{"compound": "Ge at the Σ3 (112)[1-10] symmetric tilt grain boundary in fcc Cu", "system": "substituting for Cu 1.1 Å from the boundary plane, one solute atom per 0.63 nm²", "method": "r2SCAN meta-GGA", "remark": "this method missed its lab check", "ΔE_seg (bulk Cu substitutional reference, negative = exothermic segregation) [eV]": -0.11}